Calculated properties

Formula; Space group; Theory; Result; experiment
NbOBr2; P-1; r2SCAN+rVV10; magnetic moment per atom 0.0 μB per atom; -
trigonal Ag2PbS2; P-3m1; DFT-r2SCAN; cell volume per atom 22 Å³/atom; -
CoFeCrO4; Imma; DFT-r2SCAN; magnetic moment per atom 0.1 μB per atom; CoFeCrO4 (spinel, Fd-3m): saturation moment per atom 0.143 μB
ZnGaAlTe4; I-4; r2SCAN+rVV10; cell volume per atom 30 Å³/atom; -